{"compound": "acetylacetonate species Zn(C2H5)(acac) adsorbed on the (0001) face of ruthenium", "system": "acac: acetylacetonate", "method": "detailed balance with unit sticking on rev-vdW-DF2", "remark": "this method missed its lab check on binding energies", "base-10 logarithm of the desorption rate constant in s⁻¹ at 200 °C": -8.1, "base-10 logarithm of the desorption rate constant in s⁻¹ at 300 °C": -3.2, "base-10 logarithm of the desorption rate constant in s⁻¹ at 400 °C": 0.2}
{"compound": "amorphous Si3N4 with 4.3×10¹⁴ cm⁻² NH2 and 4.3×10¹⁴ cm⁻² NH", "system": "reaction N-H* + HfCp(OMe)3 → N-Hf(C5H5)(OMe)2* + MeOH (HfCp(OMe)3 = (cyclopentadienyl)trimethoxohafnium) at a full inhibitor layer of acetylacetone (enol) (bound by Hacac + NH2* → C5H7O2* + NH3; 3.4 per nm²), less one molecule per cell,, 1.16 nm² slab cell, gas phase at 10 Pa", "method": "transition-state theory on r²SCAN+rVV10", "remark": "not checked against measurements; its edge-sharing tetrahedra may be unusually reactive; one patch of a glass that a learned potential made; the slab has a lower form; with estimated vibrations", "log10 of the net rate per site in s⁻¹ at 150 °C, for this reaction in the absence of competing ones": -17.0, "log10 of the net rate per site in s⁻¹ at 250 °C, for this reaction in the absence of competing ones": -14.9, "log10 of the net rate per site in s⁻¹ at 350 °C, for this reaction in the absence of competing ones": -13.5}
{"compound": "otherwise H-covered Si(001)-2×1 with rebonded SB steps", "system": "reaction SiH4(g) → SiH3* + H* (dissociative adsorption; SiH3 goes to the Ge atom and H to the Si atom) at two neighbouring rebonded atoms at a step's foot (bare Si and bare Ge), 4.73 nm² cell", "method": "transition-state theory on RPBE//r²SCAN+rVV10", "remark": "r2SCAN+rVV10 missed its lab check on barriers", "log₁₀ of the rate of crossing the barrier from the gas, per free site, in s⁻¹, at p = 1 Torr and T = 400 °C": 2.6, "log₁₀ of the rate of crossing the barrier from the gas, per free site, in s⁻¹, at p = 1 Torr and T = 600 °C": 2.7, "log₁₀ of the rate of crossing the barrier from the gas, per free site, in s⁻¹, at p = 1 Torr and T = 800 °C": 2.9, "log₁₀ of the rate of crossing the barrier from the gas, per free site, in s⁻¹, at p = 1 Torr and T = 1000 °C": 3.0}
{"compound": "reaction of the OH⁻ anion with Ga(OH)2(H2O)–SbH2 (model compound for GaSb) that cleaves the Ga–Sb linkage in water", "system": "reactants plus 3 explicit H2O, etchant conc. 1 M, hydrolysis route", "method": "PBE0-D3(BJ)/SMD//B3LYP-D4", "remark": "this method missed its lab check; includes the metal's uptake of water; the metal may hold too few waters", "ΔG of the reactant complex vs. separated reactants (25 °C) [kJ/mol]": -49.2, "Gibbs free energy of the first transition state (Ga-O bond formation and Ga-Sb bond cleavage) relative to the separated reactants at 25 °C [kJ/mol]": 26.2, "Gibbs energy of the intermediate relative to the separated reactants (with the bond broken and no new group other than water on the metal, 25 °C) [kJ/mol]": 13.1, "Gibbs energy ΔG of transition state 2 (transfer of hydrogen) relative to the infinitely separated reactants at 25 °C [kJ/mol]": 23.6, "ΔGPC relative to isolated reactants (T = 25 °C) [kJ/mol]": -34.5}